{"compound": "tetragonal MgHgSn2P4", "space_group": "I-4, tetragonal", "system": "As-for-P substitution, 1 out of 16", "method": "PET-MAD-S 1.6 (machine-learned potential)", "substitutional energy [eV]": 0.00}
{"compound": "tetragonal SnMoO4", "space_group": "I4_1md, tetragonal", "system": "W-for-Mo substitution, 1 out of 4", "method": "HSE06", "remark": "not the ground state; doubtful: it includes the strain energy of another functional's geometry", "substitutional energy [eV]": -0.02}